PtSiBi (C2/m)
functional: r²SCAN
6p orbital population per Bi atom (occupied states): 3.1
E_F-referenced center of mass of the occupied Bi 6p partial DOS: -3.23 eV

Rb2HgBrCl3 (Immm)
functional: r²SCAN+rVV10
calculated band gap: 1.50 eV

MgGeF6 (P312)
functional: r²SCAN
avg. Bader charge (Mg): 1.81 e
avg. Bader charge (Ge): 2.83 e
avg. Bader charge (F): -0.77 e

FrTl5Br6 (C2/m)
functional: r²SCAN+rVV10
m_e* at 7° from c: 0.45 m_e
electron effective mass along b: 0.56 m_e
electron effective mass at 7° from the normal to the bc plane: 0.62 m_e

YCu2Zn3 (P6/mmm)
functional: r²SCAN
mean Bader basin volume V_Bader of Y: 15.9 Å³
mean Bader basin volume V_Bader of Cu: 15.2 Å³
mean Bader basin volume V_Bader of Zn: 15.9 Å³

BaB2H6 (R3m)
functional: r²SCAN+rVV10 shifted to the HSE06 gap
static index of refraction (electronic only): 1.78
optical permittivity ε_opt: 3.18
n at 589 nm: 1.82
birefringence Δn at long wavelengths: 0.060
optical anisotropy Δn (589 nm): 0.062
V_d: 34

Ti6RhC4 (Cmcm)
functional: r²SCAN
intraband plasma frequency: 2.15 eV
√⟨v_F²⟩: 2.66 ×10⁵ m/s
figure of merit ρ_0λ: 31.2 ×10⁻¹⁶ Ω m²
minimum plasma frequency: 1.81 eV
highest plasma frequency ω_p in any direction: 2.62 eV
figure of merit ρλ along the optimal transport axis: 23.4 ×10⁻¹⁶ Ω m²

YBiCu2O2S2 (P4mm)
functional: r²SCAN
mean Bader basin volume V_Bader of Y: 13.2 Å³
mean Bader basin volume V_Bader of Bi: 18.3 Å³
mean Bader basin volume V_Bader of Cu: 12.2 Å³
mean Bader basin volume V_Bader of O: 12.2 Å³
mean Bader basin volume V_Bader of S: 22.1 Å³